[DFT-LDA] PtCuAl4 (I422) (remark: doubtful): density of states within about 0.2 eV of the Fermi energy = 0.392 states/eV per atom